First-principles data

Formula	Symmetry	Case	Theory	Remark	Result
wurtzite BeO	P63mc	N on O's site next to a vacancy of O, in the lowest form on its migration path	r2SCAN	a rival form or path lies close; not checked against measurements	lowest principal value of the elastic dipole tensor for q = +1, E<sub>F</sub> = E<sub>VBM</sub> (positive = expansive) 7.7 eV; elastic dipole tensor, middle principal component, q = +1, E<sub>F</sub> at VBM, positive if the defect expands the lattice 7.9 eV; most positive principal value of the elastic dipole tensor for charge state +1, Fermi level pinned at the VBM (positive for an expansive defect) 12.5 eV
gas-phase oxidative addition RhCp + HI → RhHCpI	-	-	ωB97X-D3(BJ)	-	r(I···H) in the product (cleaved bond) 2.84 Å; Mayer's bond order for the ruptured iodine-hydrogen bond in the reaction product 0.04; Rh-I distance in the product (new bond) 2.53 Å; Mayer bond index for the Rh-I bond formed in the product 0.99; Rh-H distance in the product (new bond) 1.55 Å; Mayer bond index for the Rh-H bond formed in the product 0.89
IGZO	P2/m	N<sub>O</sub>–V<sub>In</sub> complex, Ga and Zn ordered in rows, charge 0, spin 1, on the In site with 6 O at a mean 2.19 Å and the O site with 1 Ga and 3 In at a mean 2.15 Å, about C1 symmetry	r2SCAN on HSE06 geometries	-	net spin magnetization summed over all Ga sites 0.00 electrons; net spin magnetization summed over all In sites 0.08 electrons; net spin magnetization summed over all N sites 0.85 electrons; net spin magnetization summed over all O sites 1.01 electrons; net spin magnetization summed over all Zn sites 0.06 electrons
monoclinic hafnia	-	Ti<sub>Hf</sub>–N<sub>i</sub> complex, in its lowest form at each charge	HSE06	not checked against measurements	Ω<sub>rel</sub> for q = +2 with E<sub>F</sub> at the valence-band maximum -0.8 Å3; relaxation volume ΔV<sub>rel</sub> of the +2 charge state, Fermi energy at the conduction band edge -0.7 Å3
reaction Ru(chd)(CO)3* + O* → Ru(CO)3* + cyclo[CH(O)CH2CH2CHCHCH]* on Ru(0001)	-	chd: 1,3-cyclohexadiene	RPBE//rev-vdW-DF2	this method puts whole depositions too far uphill	Δ<sub>r</sub>E for separately adsorbed species 0.38 eV
an O dangling bond (backed by one Ge) near the interface of GeO2 on Ge(001)	-	5.0 Å into the amorphous GeO2 from interface 2, total charge 0, reaction: O-H + H′2 → O-H′ + HH′	r2SCAN	one path at one site in one model; not checked against measurements	forward energy barrier 2.78 eV; back-reaction barrier, E<sub>b</sub>,rev 2.78 eV; reaction energy 0.00 eV
DyAlO<sub>3</sub> with the perovskite structure	-	stress-free, space group Pnma, pseudocubic axes a ≤ b ≤ c	PBEsol	the same calculation in PBEsol on the r2SCAN+rVV10 structure missed its lab check	high-frequency dielectric constant along a 4.08; ε<sub>∞</sub> (E ∥ b) 4.21; optical-frequency dielectric constant for E ∥ c 4.21
wurtzite ZnO	P63mc	Ni on Zn's site, charge +1, 3 unpaired electrons, no free-carrier scattering, 1e20 defects/cm³	r2SCAN + T-matrix and Boltzmann transport	this method missed its lab check on dopants that give free carriers; the defect's scattering is probably a little low; leaves out scattering by the defect's spin or reorientation; the longest shear waves are probably too slow	mean phonon-defect scattering rate at 0.5 THz (force-constant perturbation only) 0.0077 ns⁻¹; mean phonon-defect scattering rate at 1 THz (force-constant perturbation only) 0.10 ns⁻¹